Mg2Au3Zn2 (space group Cmmm) by r2SCAN => reflectivity at 450 nm 81 %, reflectivity at 550 nm 80 %, reflectivity at 633 nm 79 %, reflectivity at 650 nm 78 %
AsNiOSi (space group No. 129) by r2SCAN => reflectivity at 450 nm 45 %, reflectivity at 550 nm 48 %, reflectivity at 633 nm 48 %, reflectivity at 650 nm 48 %
Ni4PtRh4 (space group No. 139) by r2SCAN => reflectivity at 450 nm 70 %, reflectivity at 550 nm 72 %, reflectivity at 633 nm 72 %, reflectivity at 650 nm 72 %
Ca2NiZn7 (space group No. 115) by r2SCAN => reflectivity at 450 nm 70 %, reflectivity at 550 nm 72 %, reflectivity at 633 nm 75 %, reflectivity at 650 nm 76 %
NiRh5Y6 (space group No. 65) by r2SCAN => reflectivity at 450 nm 36 %, reflectivity at 550 nm 41 %, reflectivity at 633 nm 55 %, reflectivity at 650 nm 57 %
Nb3C2P (space group P63/mmc) by r2SCAN => reflectivity at 450 nm 59 %, reflectivity at 550 nm 61 %, reflectivity at 633 nm 61 %, reflectivity at 650 nm 61 %
Au4Cu5Pd (space group No. 123) by r2SCAN => reflectivity at 450 nm 54 %, reflectivity at 550 nm 64 %, reflectivity at 633 nm 71 %, reflectivity at 650 nm 72 %
Ga9Mg3Rh2 (space group No. 71) by r2SCAN => reflectivity at 450 nm 60 %, reflectivity at 550 nm 61 %, reflectivity at 633 nm 62 %, reflectivity at 650 nm 62 %
IrSbSr (space group No. 12) by r²SCAN+rVV10 => reflectivity at 450 nm 42 %, reflectivity at 550 nm 46 %, reflectivity at 633 nm 49 %, reflectivity at 650 nm 49 %
AgInSnZr (space group No. 47) by r2SCAN => reflectivity at 450 nm 54 %, reflectivity at 550 nm 55 %, reflectivity at 633 nm 56 %, reflectivity at 650 nm 56 %
Mn2Fe2Co2GaAl (space group P-4m2) by r2SCAN => reflectivity at 450 nm 40 %, reflectivity at 550 nm 55 %, reflectivity at 633 nm 56 %, reflectivity at 650 nm 57 %
Ca2MgN (space group No. 166) by r2SCAN => reflectivity at 450 nm 39 %, reflectivity at 550 nm 51 %, reflectivity at 633 nm 63 %, reflectivity at 650 nm 66 %